Simulation summary

the Ta-Nb-Au compound TaNbAu (P4/nmm) was studied in DFT (PBEsol), where its energy of formation equals -0.13 eV/atom.

NdMg2P2 (P-3m1) was studied in DFT (r2SCAN) (remark: 4f moments left out), where its net moment equals 0.00 μB/atom.

Within hybrid DFT (HSE06), S2Si (I-42d) is found to have a calculated least direct gap of 4.01 eV.

the Sc-Pt compound ScPt7 (Cmmm) was studied in DFT (r2SCAN), where its energy of formation equals -0.58 eV/atom.